{"formula": "NH4CH2O2N", "sg": "Ibam, #72", "xc": "r²SCAN+rVV10 shifted to the HSE06 gap", "refractive index along the a axis at 589 nm": 1.62, "refractive index nb at 589 nm": 1.63, "c-axis refractive index at 589 nm": 1.47}
{"formula": "Ba2YCoO5", "sg": "P21/c", "xc": "r²SCAN+U shifted to the HSE06 gap", "refractive index nb at 589 nm": 1.97, "refractive index (589 nm, 18° from c)": 1.99, "RI at 589 nm (vibration direction 13° from a)": 2.06}
{"formula": "orthoenstatite-type MgGeO3", "xc": "r²SCAN shifted to the HSE06 gap", "refractive index along the a axis at 589 nm": 1.73, "refractive index nb at 589 nm": 1.75, "c-axis refractive index at 589 nm": 1.74, "measured": "MgGeO3 (phase not stated): refractive index = 1.759 (at 589 nm, greatest principal value), refractive index = 1.755 (at 589 nm, middle principal value)"}
{"formula": "ZnBeTe2", "sg": "P3m1, #156", "xc": "r²SCAN shifted to the HSE06 gap with spin–orbit coupling", "n(E ⊥ c) at 589 nm": 2.81, "c-axis refractive index at 589 nm": 2.90}
{"formula": "ordered W0.5Mo0.5Se1.5S0.5", "sg": "P3m1, #156", "xc": "r²SCAN+rVV10 shifted to the HSE06 gap", "n(E ⊥ c) at 589 nm": 4.87, "c-axis refractive index at 589 nm": 3.32}
{"formula": "Rb2GeOSe2", "sg": "C2/m, #12", "xc": "r²SCAN+rVV10 shifted to the HSE06 gap", "refractive index nb at 589 nm": 1.81, "refractive index (589 nm, 59° from c)": 1.94, "RI at 589 nm (vibration direction 18° from a)": 2.14}
{"formula": "Rb2Ce2USe6", "sg": "C2/m, #12", "xc": "r²SCAN+rVV10 shifted to the HSE06 gap", "index of refraction at 589 nm for light polarized perpendicular to the ab-plane": 2.00, "refractive index nb at 589 nm": 2.21, "refractive index along the a axis at 589 nm": 2.23}
{"formula": "Cu(O2)F3", "sg": "P2/m, #10", "xc": "r²SCAN+rVV10 shifted to the HSE06 gap", "refractive index at 589 nm nearly normal to the ab plane": 0.00, "refractive index nb at 589 nm": 1.14, "RI at 589 nm (vibration direction 9° from a)": 2.83}
{"formula": "CaLuCuSe3", "sg": "Cmcm, #63", "xc": "r²SCAN shifted to the HSE06 gap", "refractive index along the a axis at 589 nm": 2.86, "refractive index nb at 589 nm": 2.80, "c-axis refractive index at 589 nm": 2.84}
{"formula": "Eu6SeO12", "sg": "R-3", "xc": "r²SCAN shifted to the HSE06 gap", "n(E ⊥ c) at 589 nm": 2.23, "c-axis refractive index at 589 nm": 2.11}
{"formula": "SrMnCl5", "sg": "C2/c, #15", "xc": "r²SCAN+U+rVV10 shifted to the HSE06 gap", "refractive index (589 nm, 55° from c)": 1.81, "refractive index nb at 589 nm": 2.01, "RI at 589 nm (vibration direction 35° from a)": 2.15}
{"formula": "Ca3(BO3)P", "sg": "P63/mmc", "xc": "r²SCAN shifted to the HSE06 gap", "n(E ⊥ c) at 589 nm": 2.36, "c-axis refractive index at 589 nm": 2.20}